Calculated properties

## orthorhombic Ti3RhSi3 (#63)
DFT (r2SCAN) results
formation energy from the elements: -0.84 eV atom⁻¹

## tetragonal Ta5Nb4V (#123)
DFT (r2SCAN) results
ρλ along the worst axis: 14.9 ×10⁻¹⁶ Ω m²

## tetragonal Mg2CuIn (#139)
DFT (r2SCAN) results
Bader partial charge averaged over Mg sites: 1.51 e
Bader partial charge averaged over Cu sites: -1.28 e
Bader partial charge averaged over In sites: -1.73 e

## orthorhombic TiNiP2 (#62)
DFT (r2SCAN) results
mean atomic volume: 13.2 Å^3/atom